Calculated properties

H at an interstitial site in amorphous In-Ga oxide (In:Ga = 2:1 at. ratio), EF at CBM, ½H2 as reference state, 180-atom structure no. 5 | HSE06 (remark: a learned potential made the glass; the activation energy is too high, to judge by measurements) | E_form,min + E_mig (long-range), charge +1: -0.03 eV
hydrogen interstitial (H_i) in a-In-Ga-Zn-O with In:Ga:Zn = 1:4:1, EF at CBM, ½H2 as reference state, 174-atom structure no. 8 | HSE06 (relaxed in HSE06) (remark: a learned potential made the glass; the activation energy is too high, to judge by measurements) | E_form,min + E_mig (long-range), charge +1: 0.82 eV
H at an interstitial site in amorphous In-Sn oxide (In:Sn = 9:1 at. ratio), mean over samples, Fermi level at the conduction band minimum, against ½H2 | HSE06 (remark: a learned potential made the glass; the activation energy is too high, to judge by measurements on In-Ga-Zn oxides) | E_form,min + E_mig (long-range), charge +1: -0.37 eV
interstitial H in amorphous In-Ga-Zn oxide (In:Ga:Zn = 10:1:1), 177-atom sample no. 5, Fermi level at the conduction band minimum, against ½H2 | HSE06 (remark: a learned potential made the glass; the activation energy is too high, to judge by measurements) | E_form,min + E_mig (long-range), charge +1: -0.39 eV
interstitial H in amorphous In2O3 (in cells of 150 atoms), mean over samples, Fermi level at the conduction band minimum, against ½H2 | HISS (remark: a learned potential made the glass; the activation energy is too high, to judge by measurements on In-Ga-Zn oxides) | E_form,min + E_mig (long-range), charge +1: -0.03 eV